| crystal | space group | case | functional | result |
|---|---|---|---|---|
| calcium metavanadate | C2/m | at a pressure of 1.5 GPa | GGA-PBE | maximum first-shell bond length around calcium 2.360 Å; relative volume change -8.603 % |
| CdCaBr4 | P2/m | ε_[001] = +3%, uniaxial | PBE+D3(BJ) | maximum first-shell bond length around calcium 2.928 Å; average Poisson strain -0.885 % |
| YbCa | Pmmn | ε_[100] = -1.5%, uniaxial | GGA-PBEsol | maximum first-shell bond length around calcium 3.823 Å; average Poisson strain 0.440 % |
| CaCO3 | Ama2 | +1% biaxial strain in the (001) plane | GGA-PBE | maximum first-shell bond length around calcium 2.456 Å; lattice strain perpendicular to the (001) planes -1.115 % |
| Cd4TiCaSb4 | P2/m | ε_[010] = +1.2%, uniaxial | GGA-PBEsol | maximum first-shell bond length around calcium 3.761 Å; average Poisson strain -0.492 % |